DFT results

Compound, Space group, System, Functional, Refractive index at 400 nm, Birefringence at 400 nm
LuBO3, C2/m, "gap: HSE06, wavelength: 400, thickness: 500", "r²SCAN with independent particles and HSE06's gap, at 400 nm", 1.76, 0.052